First-principles data

An In atom (bonded to 5 O; 3.68 Å from the defect) at interstitial H (charge -1; as H on metal; nearest metals Ga at 1.6 Å, Zn at 2.0 Å, Zn at 2.4 Å, Ga at 3.1 Å and Zn at 3.1 Å) in amorphous InGaZnO4 (cooled at 3 K/ps) was studied in LAK on r²SCAN geometries (remark: such values missed their lab check, which had only other elements; a learned potential made the glass; usually not the lowest form at this charge), where its C_Q(¹¹⁵In) equals -272 MHz.
The (110) antiphase domain boundary with a lateral shift in BAs (boron arsenide) (F-43m) was studied in r²SCAN (remark: not checked against measurements), where its planar fault energy equals 1546 mJ/m².
An In atom (bonded to 5 O; 3.64 Å from the defect) at interstitial H (charge -1; as H on metal; nearest metals In at 1.8 Å, Ga at 2.3 Å, Ga at 2.7 Å, Zn at 2.8 Å and Zn at 3.0 Å) in a-InGaZnO (In:Ga:Zn = 4:2:3) was studied in HSE06 on r²SCAN geometries (remark: such values missed their lab check, which had only other elements; a learned potential made the glass; usually not the lowest form at this charge), where its C_Q(¹¹⁵In) equals 369 MHz.
the aqueous conversion of [Ti(C4H3O5)(OH)(H2O)2] (distorted octahedral, singlet, ligand bound by 1 alcohol O and 2 carboxyl O) to [Ti(C4H5O5)(OH)3] (octahedral, singlet, ligand bound by 1 alcohol OH and 2 carboxyl O, protonated at carboxyl O and coordinated alcohol O) (balanced by liquid water; ligand, in any protonation state: L-malate) was studied in PBE0-D3(BJ)/SMD//B3LYP-D4 with no outer waters (remark: not checked against measurements), where its change in standard Gibbs free energy at 25 °C equals 13.1 kJ mol⁻¹.
CH/Mo3Si(110) (Si-terminated) was studied in RPBE//rev-vdW-DF2 (remark: the same calculation in rev-vdW-DF2 missed its lab check), where its formation energy with CH4(g) and H2(g) as reference states equals 1.67 eV.
Within HSE, a vacancy–H defect pair (V_Al–H_i) in α-alumina (R-3c) (charge -1, spin 1/2, about C1 symmetry, nucleus: Al with 6 O at 1.75 to 2.08 Å, 1.94 Å from the atom with the most spin) is found to have a quadrupole coupling constant C_Q(²⁷Al) of -5.72 MHz, a quadrupole asymmetry parameter of 0.40, a spin-up minus spin-down electron count in the atom's Voronoi cell of -0.006 electrons, a s-orbital spin population in the atom's PAW sphere of -0.002 electrons, a p-orbital spin population in the atom's PAW sphere of -0.003 electrons and an atomic d spin population ρ_d (PAW sphere) of -0.001 electrons.
gaseous HfF(NMe2)3 (name: tris(dimethylamido)fluorohafnium) was studied in ωB97X-D3(BJ), where its ZPE equals 6.730 eV.
Within r²SCAN, vacancy-compensated Mg-doped Pca2₁ ZrO2, Mg on 6.25% of cation sites and vacancies on 3.12% of O sites (ε_biax = 0%, (001) film, one Zr30Mg2O62 SQS, monodomain, axes: 1 long, 3 along P (P = 0 in fluorite)) (remark: not checked against measurements) is found to have a piezoelectric coefficient e33 of -0.22 C/m², a piezoelectric coefficient e31 of 0.48 C/m², a piezoelectric coefficient e32 of -1.50 C/m², a piezoelectric coefficient e15 of 0.06 C/m² and a piezoelectric coefficient e24 of 1.00 C/m².
the step in which adsorbed ScI3 and adsorbed AlCl2 react to give adsorbed AlCl2I and adsorbed ScI2 on Al/Sc-terminated Al3Sc(111) was studied in harmonic transition-state theory on rev-vdW-DF2 (remark: this method missed its lab check on barriers; the barrier may be too low, as DFT didn't follow the whole path; a lower minimum lies just before the saddle), where its log10 of the forward rate constant in s⁻¹ at 200 °C, per site at unit coverages equals 4.6, its log10 of the forward rate constant in s⁻¹ at 300 °C, per site at unit coverages equals 6.2 and its log10 of the forward rate constant in s⁻¹ at 400 °C, per site at unit coverages equals 7.3.
interstitial F in amorphous In-Ga-Zn oxide (In:Ga:Zn = 10:1:1) (at a site where it rests at charge -1 as a fluoride ion, with F bonded to In at 2.24 Å, Zn at 2.40 Å, In at 2.51 Å, In at 2.64 Å, Fermi level at the conduction band minimum, against ½F2) was studied in HSE (remark: a learned potential made the glass; not checked against measurements; one site in one model), where its defect formation energy E^f[X^q] for q = -1 equals -3.12 eV.
Within ωB97M-V/SMD//B3LYP-D4, the second intermediate (INT2) in Si-N bond cleavage by H2F3⁻(aq) in silicon nitride represented by the cluster SiF3-NHSiH3 (3 further explicit waters, etchant at 1 mol/L, associative path; at this point: adduct) is found to have a WBI(Si–N_leaving) of 0.49, a partial charge on the central Si from IAO population analysis of 2.06 e and an intrinsic atomic orbital (IAO) charge of the departing nitrogen of -0.97 e.
Si_i at the 30° Shockley partial in Si (silicon) (Fd-3m) (Burgers vector 1/6⟨112⟩, line along ⟨110⟩, glide plane (111), core structure: glide set, with its core atoms paired along the line, one defect per 15.4 Å of line) was studied in dielectric-dependent r²SCAN hybrid on r²SCAN geometries (remark: the same calculation in r2SCAN missed its lab check), where its binding energy to the dislocation (positive = attractive) for a mid-gap Fermi level, charge state 0 at the core and +2 in the bulk equals 1.58 eV.